{"compound": "CsCl-type CsI", "space_group": "Pm-3m", "method": "PBEsol's harmonic phonons, and in part a learned potential's expansion of a structure that it relaxed and DFT didn't", "zero-point shift of the gap [meV]": -108, "shift of the gap at 300 K from the static crystal's [meV]": -514, "change of the gap with temperature near 300 K [meV/K]": -1.690}